At the r2SCAN+rVV10 and r2SCAN level, the barium chloride BaCl2 (P-62m) (remark: signs depend on the cell's orientation) shows a piezoelectric stress coefficient (e11) of -0.40 C/m².